First-principles data

| Compound | Space group | Method | Remark | Result | measured |
|---|---|---|---|---|---|
| BaCuO2 | Cmcm | Boltzmann equation in r2SCAN+U | without scattering by spins | lattice thermal conductivity anisotropy κ_max/κ_min at 300 K (r2SCAN+U, BTE) 1.92; smallest principal value of the lattice thermal conductivity tensor at 300 K from the Boltzmann transport equation with r²SCAN+U 4.11 W/mK; directionally averaged κL at 300 K (BTE, r2SCAN+U) 5.61 W/mK; r2SCAN+U direction-averaged lattice thermal conductivity κL for 20 nm grains at 300 K 2.38 W/mK | - |
| γ-CuMoO4 | P-1 | Boltzmann equation in r2SCAN+U | without scattering by spins | lattice thermal conductivity anisotropy κ_max/κ_min at 300 K (r2SCAN+U, BTE) 3.00; smallest principal value of the lattice thermal conductivity tensor at 300 K from the Boltzmann transport equation with r²SCAN+U 1.33 W/mK; r2SCAN+U direction-averaged lattice thermal conductivity κL at 300 K 3.01 W/mK | - |
| PtVO4 | I41md | Boltzmann equation in r2SCAN+U | without scattering by spins | lattice thermal conductivity anisotropy κ_max/κ_min at 300 K (r2SCAN+U, BTE) 1.53; smallest principal value of the lattice thermal conductivity tensor at 300 K from the Boltzmann transport equation with r²SCAN+U 22.51 W/mK; r2SCAN+U direction-averaged lattice thermal conductivity κL at 300 K 26.5 W/mK | - |
| zircon-type GdVO₄ | - | Boltzmann equation in r2SCAN+U | without scattering by spins | lattice thermal conductivity anisotropy κ_max/κ_min at 300 K (r2SCAN+U, BTE) 1.24; smallest principal value of the lattice thermal conductivity tensor at 300 K from the Boltzmann transport equation with r²SCAN+U 7.48 W/mK; r2SCAN+U direction-averaged lattice thermal conductivity κL at 300 K 8.08 W/mK | thermal conductivity 11.37 W/(m K) (zircon type, along c) |
| ZrVO₃ | R3c, #161 | Boltzmann equation in r2SCAN+U | without scattering by spins | lattice thermal conductivity anisotropy κ_max/κ_min at 300 K (r2SCAN+U, BTE) 1.33; smallest principal value of the lattice thermal conductivity tensor at 300 K from the Boltzmann transport equation with r²SCAN+U 14.76 W/mK; r2SCAN+U direction-averaged lattice thermal conductivity κL at 300 K 16.4 W/mK | - |
| InMoO₄ | Cmmm, #65 | Boltzmann equation in r2SCAN+U | without scattering by spins | lattice thermal conductivity anisotropy κ_max/κ_min at 300 K (r2SCAN+U, BTE) 2.81; smallest principal value of the lattice thermal conductivity tensor at 300 K from the Boltzmann transport equation with r²SCAN+U 9.80 W/mK; directionally averaged κL at 300 K (BTE, r2SCAN+U) 17.20 W/mK; r2SCAN+U direction-averaged lattice thermal conductivity κL for 50 nm grains at 300 K 10.8 W/mK | - |
| MnAsO₄ | P2₁/c, #14 | Boltzmann equation in r2SCAN+U | without scattering by spins | lattice thermal conductivity anisotropy κ_max/κ_min at 300 K (r2SCAN+U, BTE) 1.83; smallest principal value of the lattice thermal conductivity tensor at 300 K from the Boltzmann transport equation with r²SCAN+U 2.32 W/mK; r2SCAN+U direction-averaged lattice thermal conductivity κL at 300 K 3.43 W/mK | - |
| MnAl2O4 spinel | Fd-3m | Boltzmann equation in r2SCAN+U | without scattering by spins | lattice thermal conductivity anisotropy κ_max/κ_min at 300 K (r2SCAN+U, BTE) 1.00; smallest principal value of the lattice thermal conductivity tensor at 300 K from the Boltzmann transport equation with r²SCAN+U 18.79 W/mK; directionally averaged κL at 300 K (BTE, r2SCAN+U) 18.79 W/mK; r2SCAN+U direction-averaged lattice thermal conductivity κL for 20 nm grains at 300 K 6.52 W/mK | - |